Simulation summary

Formula  System  Functional  Remark  Result
underdense amorphous InGaZnO<sub>4</sub> of density 5.53 g/cm³  In atom (bonded to 4 O; to 5 O without the defect; 2.42 Å from the defect) at an O vacancy (charge 0; the missing O was bonded to 1 In, 2 Ga and 1 Zn; nearest metals Ga at 1.7 Å, Zn at 1.8 Å, In at 2.4 Å, Ga at 2.5 Å and Ga at 3.4 Å)  LAK on r²SCAN geometries  such values missed their lab check, which had only other elements; a learned potential made the glass  quadrupole coupling C_Q of ¹¹⁵In -168 MHz
amorphous SiO<sub>2</sub> with 4.1 OH groups/nm²  C atom (in a molecule with no bond to the surface; bonded to 3 H and C; one of 3 alike) of intact adsorbed dicobalt hexacarbonyl tert-butylacetylene, areal coverage of 0.69 per square nanometer  r²SCAN ΔSCF on r²SCAN+rVV10 geometries  its lab check passed, but had no case like this; one small patch, and a learned potential made the glass; the surface is metastable, as it has a lower form  core-level C 1s binding energy (from the vacuum level of the adsorbate-free surface, calibrated to one measured line) 289.31 eV